DFT results

Formula  Space group  System  Method  Remark  Result  measured
HfNbB4  P6/mmm  -  LAK  -  density of states within about 0.2 eV of the Fermi energy 0.234 states/eV per atom  -
iridium  -  under 5 GPa pressure  PBE  -  density of states within about 0.2 eV of the Fermi energy 0.904 states/eV per atom; ⟨v_F⟩ 7.974 10⁵ m/s  -
SnCuO2  P4/nmm  -  PBE+D3(BJ)  -  density of states within about 0.2 eV of the Fermi energy 0.395 states/eV per atom  -
simple cubic bismuth  Pm-3m  -  LDA  -  density of states within about 0.2 eV of the Fermi energy 0.552 states/eV per atom; ⟨v_F⟩ 16.90 10⁵ m/s; modulus of rigidity (Hill average) 20.24 GPa; Hill Young's modulus E_H 54.07 GPa; C11 142.7 GPa; C12 11.16 GPa  Bi (R-3m): shear modulus 12.7 GPa (293 K), Young's modulus 31.4 GPa (293 K)
B2NP  P-3m1  -  r2SCAN  -  density of states within about 0.2 eV of the Fermi energy 0.270 states/eV per atom; ⟨v_F⟩ 10.26 10⁵ m/s  -
Ni3Cu3Sn2  Pm  -2% [100] uniaxial strain  rev-vdW-DF2  -  density of states within about 0.2 eV of the Fermi energy 0.485 states/eV per atom  -
RuRh  P-6m2  -  PBEsol  -  density of states within about 0.2 eV of the Fermi energy 1.075 states/eV per atom; ⟨v_F⟩ 4.745 10⁵ m/s; E − E(CuPt-type) -26.27 meV/atom  -
Pt2AuAg  P2/m  -0.75% biaxial strain in the (001) plane  PBE  -  density of states within about 0.2 eV of the Fermi energy 0.500 states/eV per atom; total energy per atom referenced to zero strain 1.842 meV/atom; mean in-plane stress (negative in compression) -2.503 GPa  -
copper dialuminide  P-3m1  at the lattice parameters of NiAl2  PBEsol  -  density of states within about 0.2 eV of the Fermi energy 0.258 states/eV per atom; ⟨v_F⟩ 9.405 10⁵ m/s  -
La2Bi  I4/mmm  +0.75% (001) biaxial strain  PBE  -  density of states within about 0.2 eV of the Fermi energy 1.343 states/eV per atom  -
B2 lead telluride  -  -  r2SCAN  -  density of states within about 0.2 eV of the Fermi energy 0.523 states/eV per atom; ⟨v_F⟩ 5.665 10⁵ m/s  -
hcp magnesium  -  +0.75% [11-20] uniaxial strain  LDA  -  density of states within about 0.2 eV of the Fermi energy 0.412 states/eV per atom; total energy per atom referenced to zero strain -0.153 meV/atom; uniaxial stress (+ tensile, − compressive) 0.010 GPa  -
Zn3GeO4  Cm  at the lattice parameters of Sn3GeO4  rev-vdW-DF2  doubtful  density of states within about 0.2 eV of the Fermi energy 0.081 states/eV per atom  -
HfZrN2  P4/mmm  -  r2SCAN  -  density of states within about 0.2 eV of the Fermi energy 0.297 states/eV per atom  -
Y2GaSn2As  Amm2  -  r2SCAN  -  density of states within about 0.2 eV of the Fermi energy 0.378 states/eV per atom  -
CoNi2CuAl4  Pmmm  -1.5% uniaxial strain along [001]  PBEsol  -  density of states within about 0.2 eV of the Fermi energy 0.455 states/eV per atom  -
RuNi  P3m1  -  LDA  -  density of states within about 0.2 eV of the Fermi energy 1.465 states/eV per atom; maximum spin magnetic moment on a single atom 0.002 μB  -
Nb3Pt3SnGeSi2  Pm  -  r2SCAN  -  density of states within about 0.2 eV of the Fermi energy 0.385 states/eV per atom  -
Ti2CN  R-3m  under 5 GPa pressure  optB86b-vdW  -  density of states within about 0.2 eV of the Fermi energy 0.321 states/eV per atom; ⟨v_F⟩ 6.131 10⁵ m/s  -
TaNi3Cu3Ga  Pmmm  -0.8% uniaxial strain along [100]  PBE+SOC  -  density of states within about 0.2 eV of the Fermi energy 0.995 states/eV per atom  -
Sr2RuNbO6  I4/m  -0.5% (001) biaxial strain  PBEsol  -  density of states within about 0.2 eV of the Fermi energy 0.329 states/eV per atom; spin polarization near E_F -72.04 %; maximum spin magnetic moment on a single atom 0.731 μB; total energy per atom referenced to zero strain 0.679 meV/atom; mean in-plane stress (negative in compression) -1.776 GPa  -
Mg2TiCrO6  P4/mmm  -  PBE  -  density of states within about 0.2 eV of the Fermi energy 0.313 states/eV per atom; spin polarization near E_F 99.48 %; maximum spin magnetic moment on a single atom 1.816 μB  -
MnFePd3Ni3  Pmmm  under 4.5 GPa pressure  r2SCAN  -  density of states within about 0.2 eV of the Fermi energy 0.455 states/eV per atom; spin polarization near E_F -43.90 %; maximum spin magnetic moment on a single atom 3.894 μB  -
Cu3Au-type Pt3Zn  -  -  PBE  -  density of states within about 0.2 eV of the Fermi energy 0.846 states/eV per atom; ⟨v_F⟩ 4.504 10⁵ m/s  -